At the DFT (LDA) level, an arsenic dopant on a selenium site (As_Se) (site 1 of 3) in ZrSn4S7Se3 (space group P3m1) (1-in-9 replacement) (remark: doubtful) shows a net spin moment of the cell of 0.002 μB and a largest spin moment on one atom of 0.001 μB.
According to DFT (r2SCAN), Pb substituting for In in In2Si2O7 (space group C2/m) (1 in 6) has a net spin moment of the cell of 1 μB and a largest spin moment on one atom of 0.209 μB.
At the DFT (PBEsol) level, a nickel dopant on a germanium site (Ni_Ge) in germanium disulfide (space group I-42d) (1-in-10 replacement) shows a net spin moment of the cell of 2 μB and a largest spin moment on one atom of 0.739 μB.
At the r²SCANh level, a neutral tin interstitial (Sn_i) in SnPtS4 (space group P-3m1) (simulation box of 36 atoms) (remark: doubtful) shows a net spin moment of the cell of 0.499 μB and a largest spin moment on one atom of 0.024 μB.
According to PBEsol+U, a platinum dopant on a zinc site (Pt_Zn) in zinc metagermanate ilmenite (1-in-8 replacement) has a net spin moment of the cell of 1.999 μB and a largest spin moment on one atom of 1.305 μB.
According to optPBE-vdW, a chlorine dopant on an oxygen site (Cl_O) in vanadium oxydifluoride (space group Pnn2) (1-in-8 replacement) has a net spin moment of the cell of 9 μB and a largest spin moment on one atom of 1.654 μB.
According to DFT (PBEsol), a neutral aluminum interstitial (Al_i) in CaAlAsO (space group P63mc) (simulation box of 32 atoms) (remark: doubtful) has a net spin moment of the cell of 0.296 μB and a largest spin moment on one atom of 0.008 μB.
At the DFT (r2SCAN) level, a neutral antimony interstitial (Sb_i) in Gd5Sb3 (space group P63/mcm) (simulation box of 32 atoms) (remark: doubtful) shows a net spin moment of the cell of 154.9 μB.